Calculated properties

ordered Ga0.5Al0.5P0.75As0.25(11-20) surface in #160, 5.9 Å slab by PBE → γ_surf 0.81 J m-2
TiAgAl2 in #123 by PET-OMAD-S (machine-learned potential) → formation enthalpy -0.28 eV atom⁻¹